Simulation summary

Within BEEF-vdW, a (11-20)-oriented surface of AgTi3S6 (space group R-3) (t_film = 11.7 Å) is found to have a DOS near EF (about ±0.2 eV) of 0.428 states/eV per atom.
Within r²SCAN, a (110) film of Al4Mn (≈9-Å-thick layer, film plane {210} in the underlying cubic frame, outermost Al exchanged for Tl) is found to have a calculated band gap of 0.00 eV.
Within HSE06, a (010)-oriented surface of Ag4SiSe4 (space group Cm) (t_film = 4.4 Å) is found to have a calculated band gap of 0.00 eV.
A (010)-oriented surface of Rh5W (space group Amm2) (t_film = 5.4 Å) was studied in r²SCAN, where its average nearest-neighbour interatomic distance equals 2.573 angstrom, its slab thickness d between the centres of the outermost atoms equals 4.109 angstrom and its minimum nearest-neighbour distance equals 2.531 angstrom.
Within HISS, a (11-20)-oriented surface of Zn2AgBa (space group R3m) (t_film = 4.5 Å) is found to have a work function of 2.79 eV.
Within r²SCAN, a Sb-for-Si substitution (SbSi) (next to 5 Si, 4 Ta and 1 W) in WTaSi4 (space group C2/m) (sublattice concentration 1/24) is found to have a DOS near EF (about ±0.4 eV) of 0.228 states/eV per atom.
A (100)-oriented surface of Fr4OCl2 (space group I4/mmm) (t_film = 11.6 Å) was studied in r²SCAN, where its surface energy per unit area equals 0.08 J/m².
A (010)-oriented surface of Ti3C2O (space group C2/m) (t_film = 4.5 Å) was studied in r²SCAN, where its surface energy per unit area equals 2.75 J/m².
A (100)-oriented surface of AgPd6Mn2 (space group C2/m) (t_film = 8.2 Å) was studied in r2SCAN+rVV10 (remark: not the ground state), where its DOS near EF (about ±0.2 eV) equals 0.620 states/eV per atom, its spin polarization ratio near the Fermi energy equals -20.70 % and its largest local spin magnetic moment μ_spin equals 4.397 μB.
Within r²SCAN, a (010)-oriented surface of Fe2Ca2Ge2N (space group C2/m) (t_film = 7.9 Å) is found to have a calculated band gap of 0.00 eV.
SnAgCsCl6 (space group P312) was studied in MACE-MPA-0 (machine-learned potential), where its C44 equals 4.08 GPa, its Voigt-Reuss-Hill Poisson ratio ν_VRH equals 0.358, its polycrystalline longitudinal elastic wave velocity vl equals 2.207 km s⁻¹, its transverse elastic wave velocity in the polycrystal equals 1.039 km s⁻¹ and its θD from the mean sound velocity equals 104.9 K.
Within r²SCAN, a B-for-Si substitution (BSi) in CdSiAs2 (space group P-4m2) (sublattice concentration 1/8) is found to have a ΔE_sub of 1.22 eV.